Simulation summary

* Co3Al4 (R-3m, #166), (0001) face, 12.8 Å film: DFT-PBEsol work function 4.48 eV
* Ag2Cu (Fmmm, #69), (110) face, 7.6 Å film: DFT-PBEsol work function 4.30 eV
* Sc2HfIn (P4/mmm), (110) surface, 4.6 Å film: hybrid DFT (HSE06) work function 3.70 eV
* VPd (P4/nmm, #129), (001) face, 17.8 Å film: hybrid DFT (HSE06) work function 5.02 eV